First-principles data

monoclinic Tb2Ir2In in C2/c, (11-1) facet
functional: r²SCAN
vacuum work function: 3.54 eV

CaPt4Si2 in Pnma, (101) surface
functional: r²SCAN
vacuum work function: 4.34 eV

C15 CaPt2, (311) facet
functional: GGA-PBEsol
vacuum work function: 3.84 eV

orthorhombic TiTa2C3 in Immm, (010) facet
functional: r²SCAN
vacuum work function: 3.52 eV